Calculations on an O atom (bonded to 1 In, 1 Ga and 2 Zn at 1.90 to 2.12 Å) in low-density amorphous InGaZnO4 (5.53 g/cm³) (melt-quench model no. 7, without defects) with HSE06 on r2SCAN geometries (remark: such values missed their lab check; a learned potential made the glass) yield an electric quadrupole coupling constant C_Q of the O-17 nucleus of -1.79 MHz. With RPBE, we obtain for S at the Cu(111)/β-Si3N4(0001) coincidence interface (one impurity atom per 0.50 nm², near-coincidence match of 9:1 surface cells, in-plane rotation 0°, misfit accommodated by straining Si3N4 -0.3% and -0.3%) (remark: not checked against measurements; an idealized interface, with no sites tried inside the Si3N4) a lowest segregation energy, referenced to a substitutional site in bulk Cu (negative values favour segregation) of -1.08 eV. Calculations on 2H-stacked WS2 (P63/mmc) in which tantalum substitutes for 4.17% of the tungsten atoms (impurity density 7.7×10²⁰ cm⁻³) (bulk layered host at its undoped r2SCAN+rVV10 lattice constants, regularly spaced neutral dopants, without spin-orbit effects) with LAK on r2SCAN+rVV10 geometries (remark: not checked against measurements) yield a carrier group velocity at the Fermi surface divided by that of the pristine host band, corrected for the array's zone folding of 0.98, an unfolded spectral weight at the Fermi wave vector kF of 88 %, a fraction of the band's weight on tantalum at the Fermi surface of 5.9 % and a percentage contribution of the replaced atom to the undoped band at the Fermi level of 2.9 %. Calculations on an isolated neutral Mg–Bi atom pair (pair energy minus the sum of the isolated-atom energies, lowest state found) with scalar-relativistic r2SCAN (remark: not checked against measurements; lacks spin-orbit coupling, which matters here) yield a V(r = 1 Å) of 132.0 eV, a V(r = 1.1 Å) of 85.98 eV, a V(r = 1.2 Å) of 57.35 eV, a V(r = 1.3 Å) of 39.11 eV, a V(r = 1.4 Å) of 27.17 eV and a V(r = 1.5 Å) of 18.99 eV. Calculations on Na3Pt4Ge4 (space group I-43m, #217) with r2SCAN meta-GGA yield a cell length a of 7.635 Å. Experiment gives Na3Pt4Ge4 (I-43m) a = 7.614 Å. With rev-vdW-DF2//r2SCAN+rVV10, we obtain for the reaction Ru(EtCp)2 → C14H17Ru* + H* (by C-H scission; Ru(EtCp)2 = bis(ethylcyclopentadienyl)ruthenium) at a full inhibitor layer of benzenethiol (bound by PhSH → C6H5* + S* + ½ H2; 1.9 per nm²), less one molecule per cell, on pristine Ru(0001) (1.57 nm² supercell) (remark: not checked against measurements; no path to this product was searched; the inhibitors move aside, over an unknown barrier) a ΔE_rxn (separated reactants → adsorbed products) of -1.53 eV. With rev-vdW-DF2, we obtain for the band of the Si-Si stretch of SiH2 bonded to Cl and Si (mixed with the motion of the slab's own bonds; one mode per cell) at the reacting site after the step SiH2Cl2(g) → SiH2Cl* + Cl* (at the two atoms of one dimer (bare Si and bare Si)) on Si(001)-(2×1):H surface (termination intact outside the sites involved) (cell area 2.4 nm²) (remark: the product may have lower forms) a harmonic normal-mode frequency of 450 cm-1. With HSE06 hybrid DFT, we obtain for a-Al2O3/a-SiO2 interface with a nearby oxygen vacancy (z = 0.5 Å into a-SiO2 (z = 0 at interface 1), bonding neighbors: 1 Al, 1 Si) (remark: one site in one model; this method missed its lab check) an isotropic HFCC (29Si) of the atom with the largest spin population, charge state +1 of -694.5 MHz.